Calculations on an As dangling bond (backed by two Ga) with Se in place of the As near the interface of Al2O3 on As-terminated GaAs(001) (0.7 Å below the upper Al2O3/As-terminated GaAs(001) interface (interface 1), in the GaAs) with HSE (remark: one site in one model; one charge is only metastable; the carrier is trapped on other atoms nearby; this method missed its lab check) yield a (+1/0) charge transition level above the VBM of GaAs of -0.11 eV. Calculations on a near-interface arsenic vacancy in the HfO2/Ga-terminated GaAs(001) stack (IF 1, upper cation-terminated (001) GaAs face against HfO2, depth 7.6 Å in GaAs, NN: 4 Ga) with HSE (remark: one site in one model; one charge is only metastable; this method missed its lab check) yield a (+3/+2) charge transition level above the VBM of GaAs of -0.01 eV, a trap level (+3/+2) below EC of GaAs of 1.26 eV, a thermodynamic transition level ε(+3/+2) relative to the valence band maximum of amorphous HfO2 of 2.14 eV, a trap depth below the conduction band of amorphous HfO2, +3/+2 transition of 3.42 eV, a (+3/+1) charge transition level above the VBM of GaAs of -0.23 eV and a trap level (+3/+1) below EC of GaAs of 1.48 eV.